DFT results

## cubic Sc2O3 (Ia-3), vacancy of O next to interstitial H, charge -1, C1 symmetry
r²SCAN results
⟨d(H–Sc)⟩ (defect H, 2 neighbors, 80-site cell, 1 k-point): 1.978 Å
total spin moment m_spin: 0 μ_B